Formula, Symmetry, Case, Theory, Remark, Result
[Cu(CH5N)(H2O)3]+ in water, -, "roughly seesaw, singlet, ligand bound by 1 amine N; ligand, in any protonation state: methylamine", B3LYP-D4/C-PCM with no outer waters, -, Cu–N_amine bond distance 1.978 Å; length of the shortest Cu–OH₂ bond 2.041 Å; longest Cu–O(H2O) bond 2.378 Å
β-Si3N4, P63/m, "P on Si's site next to interstitial O, charge 0, spin 1/2, about Cs symmetry, nucleus: O with 1 P at 1.49 Å, part of the defect, 4.48 Å from the atom with the most spin", r2SCAN on HSE06 geometries, in a test radical the isotropic part was over 25% off the all-electron value, a_iso(¹⁷O) 0.02 MHz; uniaxial hyperfine constant b of the oxygen-17 nucleus (A∥ = a + 2b) -0.09 MHz
a-Al2O3/a-InGaZn4O7 stack, -, mean line of the regular O atoms inside the amorphous Al2O3 in a stack, HSE06 ΔSCF, one small model of the interface; includes this model's interface dipole, "O 1s binding energy relative to the valence band maximum of amorphous InGaZn4O7, calibrated to one measured peak 528.43 eV"
"amorphous mixed oxide of indium, gallium and zinc in the atomic proportions 1:1:4", -, "Zn atom (bonded to 4 O; 2.45 Å from the defect) at interstitial H (charge -1; as H on metal; nearest metals Zn at 1.7 Å, In at 2.0 Å, Zn at 2.4 Å, Zn at 3.1 Å and Ga at 3.3 Å)", LAK on r2SCAN geometries, such values missed their lab check; a learned potential made the glass; usually not the lowest form at this charge, ⁶⁷Zn quadrupolar coupling constant C_Q -28.5 MHz